Calculated properties

monoclinic MoTe₂(001)/Li₂Te(111) interface by r²SCAN+rVV10 with HSE06 band edges (remark: this method failed a lab check: a barrier's change between two metals on one substrate) -> Ec − EF at the interface 2.86 eV, EF − Ev at the interface 0.0627 eV
Pd2Si on GaAs(110) by r²SCAN with HSE06 band edges (remark: this method failed a lab check: a barrier's change between two contacts on one III–V crystal; this method failed a lab check: a barrier's change between two nitrides or other such compounds on Si or Ge) -> Ec − EF at the interface 0.725 eV, EF − Ev at the interface 0.501 eV
Rh₂Si/GaSb(100) stack by r²SCAN with HSE06 band edges (remark: this method failed a lab check: a barrier's change between two contacts on one III–V crystal; this method failed a lab check: a barrier's change between two nitrides or other such compounds on Si or Ge) -> Ec − EF at the interface 0.529 eV, EF − Ev at the interface 0.00863 eV
Sb/ZnSe(001) stack by r²SCAN with HSE06 band edges (remark: this method failed a lab check: a barrier's change between two contacts on one III–V crystal; this method failed a lab check: a barrier's change between two nitrides or other such compounds on Si or Ge) -> Ec − EF at the interface 1.32 eV, EF − Ev at the interface 0.969 eV [observed: Sb on ZnSe: Schottky barrier for electrons = 1.34 eV (300 K, n-type, highest reported value)]
Au(110)/K₂Te(110) interface, fit 2 by r²SCAN+rVV10 with HSE06 band edges (remark: this method failed a lab check: a barrier's change between two metals on one substrate) -> Ec − EF at the interface 1.24 eV, EF − Ev at the interface 1.54 eV
Sc(0001) bonded to rhombohedral oxyfluoride-structured YOF(0001) by r²SCAN+rVV10 with HSE06 band edges -> Ec − EF at the interface 1.38 eV
P42/mnm RuO2(110) on I41/amd HfSiO4(100) by r²SCAN+rVV10 with HSE06 band edges (remark: this method failed a lab check: a barrier's change between two metals on one substrate) -> Ec − EF at the interface 4.22 eV, EF − Ev at the interface 3.07 eV
Cu(110)/BaZrO₃(100) interface, fit 3 by r²SCAN+rVV10 with HSE06 band edges (remark: this method failed a lab check: a barrier's change between two metals on one substrate) -> Ec − EF at the interface 1.23 eV, EF − Ev at the interface 3.45 eV
Fd-3m PrPt2(110) on Fm-3m Li3Sb(110), fit 2 by r²SCAN+rVV10 with HSE06 band edges (remark: this method failed a lab check: a barrier's change between two metals on one substrate; 4f levels left out) -> Ec − EF at the interface 0.623 eV, EF − Ev at the interface 0.405 eV
NiGe/BAs(001) stack by r²SCAN with HSE06 band edges (remark: this method failed a lab check: a barrier's change between two contacts on one III–V crystal; this method failed a lab check: a barrier's change between two nitrides or other such compounds on Si or Ge) -> Ec − EF at the interface 1.41 eV, EF − Ev at the interface 0.348 eV
monolayer PtSe2 on NbSe2 by r²SCAN+rVV10 with HSE06 band edges (remark: this method failed a lab check: a barrier's change between two contacts, against spectra) -> Ec − EF at the interface 1.31 eV, EF − Ev at the interface 0.434 eV
I41md TaP(103) on Ia-3 In2O3(110) by r²SCAN+rVV10 with HSE06 band edges (remark: this method failed a lab check: a barrier's change between two metals on one substrate) -> Ec − EF at the interface -0.211 eV, EF − Ev at the interface 2.81 eV